First-principles data

Q: What does r2SCAN give for Zr$_{2}$Ir (space group I4/mcm, tetragonal) (wavelength: 633, thickness: 10)?
A: The mean absorption of a small sphere in water from 400 to 700 nm is 14.0 μm² per μm³, the mean absorption of a small sphere in water from 700 to 1350 nm is 4.6 μm² per μm³ and the mean ε2 of the transitions between bands from 800 to 2500 nm is 49.3.

Q: What does r2SCAN give for CsCaAuHg$_{3}$ (space group P2$_{1}$/m, monoclinic)?
A: The formation energy is -0.4 eV per atom.

Q: What does r2SCAN give for Pt$_{4}$Cu$_{3}$In (space group Im$\bar{3}$m, cubic)?
A: The formation energy is -0.2 eV per atom.

Q: What does HSE06+D3 give for Bi$_{2}$S$_{2}$IBr (space group P2/c, monoclinic)?
A: The calculated band gap is 1.8 eV.

Q: What does r2SCAN give for half-Heusler ZrPtSn?
A: The electronic permittivity is 15.48.

Q: What does r2SCAN give for LaYRu$_{4}$B$_{4}$ (space group F222, orthorhombic)?
A: The net magnetic moment is 0.0 μB per atom.

Q: What does PBEsol give for LiPt$_{2}$Al (space group P4/mmm, tetragonal)?
A: The resistivity at 300 K is 4 μΩ cm.

Q: What does r2SCAN give for SrAu2Be2 (space group I4/mmm)?
A: The net magnetic moment is 0.0 μB per atom.

Task: estimate the vdW-DF-cx result for antimony monoiodide (space group Pnma, orthorhombic).
Answer: volume 38 Å³ per atom

Task: estimate the r2SCAN+rVV10 result for MgF2 (space group C2/m).
Answer: density 2.64 g/cm³, energy above competing phases 55 meV/atom, cohesive energy 5.01 eV/atom and states at Fermi level 0.00 per eV per atom
Experiment gives MgF2 (P42/mnm) a density of 3.18 g/cm³ (Irtran 1) and a cohesive energy of 4.91 eV per atom (heats of formation).

Q: What does r2SCAN give for hexagonal InGaO$_{3}$ (space group P6$_{3}$/mmc, hexagonal)?
A: The calculated least direct gap is 2.46 eV.
In experiments on InGaO3 (β-Ga2O3 type, C2/m), the band gap is 3.3 eV (approximate).

Task: estimate the AMSET (r2SCAN's bands fitted to HSE06's, with spin-orbit coupling) result for antifluorite lithium sulfide.
Answer: Seebeck coefficient with 10¹⁹ holes per cm³ at 300 K by AMSET 391 μV/K, conductivity with 10¹⁹ holes per cm³ at 300 K by AMSET 18 S/cm, mobility of holes at 300 K by AMSET along the second-best axis 15 cm²/(V s), rate at which polar phonons scatter holes in the pure crystal at 300 K 81.6 per ps and share of polar phonons in the pure crystal's scattering of holes at 300 K 84 %

Task: estimate the r2SCAN, harmonic result for Ca4AuIn3 (space group Im-3m).
Answer: lowest optical phonon at Γ (negative if imaginary) by r2SCAN -33 cm⁻¹, highest phonon at Γ without the LO shift by r2SCAN 209 cm⁻¹, lowest phonon among the waves that double the cell (negative if imaginary) by r2SCAN 22 cm⁻¹, most imaginary phonon (negative, or 0 if there is none) by r2SCAN -33 cm⁻¹ and top of the phonon spectrum by r2SCAN 209 cm⁻¹

Q: What does r2SCAN give for SrGe$_{2}$O (space group P6$_{3}$mc, hexagonal)?
A: The calculated Kane energy of the transition across the least direct gap is 0.00 eV and the calculated height of the onset of absorption above the band gap is 0.10 eV.

Q: What does r2SCAN, of the electrons alone, at long wavelengths give for PbGe2S4 (space group Ama2)?
A: The birefringence is 0.227 and the refractive index is 2.814.

Task: estimate the r2SCAN result for ThCd$_{3}$ (space group P6$_{3}$/mmc, hexagonal).
Answer: resistivity at 300 K 41 μΩ cm